Task: estimate the HISS result for Ag substituting for In in Zr3Pd2In [P4/mmm] (1 in 4) (remark: doubtful: it relaxed to a cell whose proportions differ from the given one's by over 8%).
Answer: density of states within about 0.4 eV of the Fermi energy 0.703 states/eV per atom

Q: What does HSEsol+SOC give for PdZn5 intermetallic [Amm2]?
A: The density of states within about 0.4 eV of the Fermi energy is 0.223 states/eV per atom.